Crystal & Symmetry & System & Method & Remark & Result \\
\hline
NbWTe4 & P-3m1 & neutral Nb vacancy, 48-atom cell, from the pure elements & LDA & doubtful: it includes the strain energy of another functional's geometry & formation energy 2.68 eV \\
Ti$_{2}$NbRu$_{3}$ & P4/mmm & (110) face, 8.7 Å film & HSE06 & - & computed band gap 0.00 eV \\
Mo$_{5}$B$_{2}$As & I4/mcm & - & PBEsol & - & density of states within about 0.4 eV of the Fermi level 0.683 states/eV per atom; shear modulus (Hill average) 115.3 GPa; Young's modulus (Hill average) 304.1 GPa; elastic constant C11 450.6 GPa; elastic constant C12 178.8 GPa; elastic constant C13 231.0 GPa \\
MgYSn$_{2}$ & P4/mmm & neutral antisite Mg on the Sn sublattice ($\mathrm{Mg_{Sn}}$), 32-atom cell, from the pure elements & PBEsol & - & formation energy 0.39 eV \\